First-principles data

Calculations on the reaction NH2* → NH2(g) (desorption of a radical) at a surface C atom on otherwise H-passivated C(111) diamond surface (neighbouring C capped by H, 0.88 nm² simulation cell) with rev-vdW-DF2//r2SCAN+rVV10 (remark: not checked against measurements) yield a desorption energy of 3.83 eV.
With rev-vdW-DF2//r2SCAN+rVV10, we obtain for the reaction Cl* → Cl(g) (desorption of a radical) at a surface In atom on otherwise bare InSb(110) (with a bare neighbouring Sb atom, 1.80 nm² surface cell) (remark: not checked against measurements) a desorption energy of 2.82 eV.